[HSE06 on r²SCAN+rVV10 geometries] antiparallel MoSe2-on-WSe2 heterobilayer with AbA CbC stacking, sites lettered from the bottom, anions in capitals, strained to a common lattice, in an applied vertical field D/ε0, positive upward, atoms held fixed (remark: not checked against measurements): calculated bandgap at an external field of -2 V/nm = 1.464 eV, calculated bandgap at an external field of 0 V/nm = 1.697 eV, calculated bandgap at an external field of 2 V/nm = 1.862 eV
[rev-vdW-DF2] a 3-layer stack of WS2 in AbA BcB CaC stacking, sites lettered from the bottom, anions in capitals, in an applied vertical field D/ε0, positive upward, atoms held fixed (remark: not checked against measurements): calculated bandgap at an external field of -2 V/nm = 1.173 eV, calculated bandgap at an external field of -1 V/nm = 1.219 eV, calculated bandgap at an external field of -0.4 V/nm = 1.220 eV, calculated bandgap at an external field of 0 V/nm = 1.209 eV, calculated bandgap at an external field of 0.4 V/nm = 1.190 eV, calculated bandgap at an external field of 1 V/nm = 1.146 eV
[rev-vdW-DF2] 2L WSi2N4 (parallel, AbBcBbA BcCaCcB), sites lettered from the bottom, anions in capitals, in an applied vertical field D/ε0, positive upward, atoms held fixed (remark: not checked against measurements): calculated bandgap at an external field of -2 V/nm = 1.493 eV, calculated bandgap at an external field of -1 V/nm = 1.715 eV, calculated bandgap at an external field of -0.4 V/nm = 1.847 eV, calculated bandgap at an external field of 0 V/nm = 1.931 eV, calculated bandgap at an external field of 0.4 V/nm = 2.008 eV, calculated bandgap at an external field of 1 V/nm = 1.978 eV
[r²SCAN+rVV10] α-In2Se3-type monolayer of In2S3 in its polar form, the polar form is taken with its fourfold metal below and sixfold above, in an applied vertical field D/ε0, positive upward, atoms held fixed (remark: not checked against measurements): calculated bandgap at an external field of -2 V/nm = 1.712 eV, calculated bandgap at an external field of -1 V/nm = 1.667 eV, calculated bandgap at an external field of -0.4 V/nm = 1.640 eV, calculated bandgap at an external field of 0 V/nm = 1.622 eV, calculated bandgap at an external field of 0.4 V/nm = 1.603 eV, calculated bandgap at an external field of 1 V/nm = 1.575 eV
[r²SCAN+rVV10] an antiparallel bilayer of SnS2 in AbC AcB stacking, sites lettered from the bottom, anions in capitals, in an applied vertical field D/ε0, positive upward, atoms held fixed (remark: not checked against measurements): calculated bandgap at an external field of -2 V/nm = 1.665 eV, calculated bandgap at an external field of -1 V/nm = 1.766 eV, calculated bandgap at an external field of -0.4 V/nm = 1.812 eV, calculated bandgap at an external field of 0 V/nm = 1.828 eV, calculated bandgap at an external field of 0.4 V/nm = 1.826 eV, calculated bandgap at an external field of 1 V/nm = 1.796 eV
[HSE06 on r²SCAN+rVV10 geometries] an antiparallel bilayer of HfS2 in AbC AcB stacking, sites lettered from the bottom, anions in capitals, in an applied vertical field D/ε0, positive upward, atoms held fixed (remark: not checked against measurements): calculated bandgap at an external field of -2 V/nm = 1.791 eV, calculated bandgap at an external field of 0 V/nm = 2.037 eV, calculated bandgap at an external field of 2 V/nm = 1.831 eV
[r²SCAN+rVV10] 4-layer MoS2 with AbA BcB CaC AbA stacking, sites lettered from the bottom, anions in capitals, in an applied vertical field D/ε0, positive upward, atoms held fixed (remark: not checked against measurements): calculated bandgap at an external field of -2 V/nm = 0.856 eV, calculated bandgap at an external field of -1 V/nm = 1.068 eV, calculated bandgap at an external field of -0.4 V/nm = 1.133 eV, calculated bandgap at an external field of 0 V/nm = 1.061 eV, calculated bandgap at an external field of 0.4 V/nm = 0.981 eV, calculated bandgap at an external field of 1 V/nm = 0.846 eV
[HSE06 on r²SCAN+rVV10 geometries] monolayer WS2 on monolayer MoS2 in the antiparallel AbA BaB configuration, sites lettered from the bottom, anions in capitals, strained to a common lattice, in an applied vertical field D/ε0, positive upward, atoms held fixed (remark: not checked against measurements): calculated bandgap at an external field of -2 V/nm = 1.771 eV, calculated bandgap at an external field of 0 V/nm = 1.634 eV, calculated bandgap at an external field of 2 V/nm = 1.464 eV
[HSE06 on r²SCAN+rVV10 geometries] 2L MoSi2N4 (parallel, AbBcBbA BcCaCcB), sites lettered from the bottom, anions in capitals, in an applied vertical field D/ε0, positive upward, atoms held fixed (remark: not checked against measurements): calculated bandgap at an external field of -2 V/nm = 1.781 eV, calculated bandgap at an external field of 0 V/nm = 2.246 eV, calculated bandgap at an external field of 2 V/nm = 2.029 eV
[rev-vdW-DF2] an antiparallel bilayer of PtS2 in AbC AcB stacking, sites lettered from the bottom, anions in capitals, in an applied vertical field D/ε0, positive upward, atoms held fixed (remark: not checked against measurements): calculated bandgap at an external field of -2 V/nm = 1.013 eV, calculated bandgap at an external field of -1 V/nm = 1.025 eV, calculated bandgap at an external field of -0.4 V/nm = 1.031 eV, calculated bandgap at an external field of 0 V/nm = 1.034 eV, calculated bandgap at an external field of 0.4 V/nm = 1.037 eV, calculated bandgap at an external field of 1 V/nm = 1.040 eV
[rev-vdW-DF2] AbA BcB-stacked WSe2 bilayer at 0° twist, sites lettered from the bottom, anions in capitals, in an applied vertical field D/ε0, positive upward, atoms held fixed (remark: not checked against measurements): calculated bandgap at an external field of -2 V/nm = 1.343 eV, calculated bandgap at an external field of -1 V/nm = 1.353 eV, calculated bandgap at an external field of -0.4 V/nm = 1.353 eV, calculated bandgap at an external field of 0 V/nm = 1.349 eV, calculated bandgap at an external field of 0.4 V/nm = 1.344 eV, calculated bandgap at an external field of 1 V/nm = 1.331 eV
[LDA] 2L BN (parallel, Ab/Bc), sites lettered from the bottom, anions in capitals, in an applied vertical field D/ε0, positive upward, atoms held fixed (remark: not checked against measurements): calculated bandgap at an external field of -2 V/nm = 4.166 eV, calculated bandgap at an external field of -1 V/nm = 4.250 eV, calculated bandgap at an external field of -0.4 V/nm = 4.297 eV, calculated bandgap at an external field of 0 V/nm = 4.327 eV, calculated bandgap at an external field of 0.4 V/nm = 4.354 eV, calculated bandgap at an external field of 1 V/nm = 4.389 eV